DFT results

At the GAM level, a substitutional Au impurity at the Pt site (Au_Pt) in cubic PtZn7 [No. 225] (1 in 4) shows a DOS near E_F (about ±0.4 eV) of 0.291 states/eV per atom.

According to DFT-PBEsol, a neutral N vacancy (next to 1 P) in La3Ni2N3P2 [I4/mmm] (50-atom cell) has a DOS near E_F (about ±0.4 eV) of 0.305 states/eV per atom.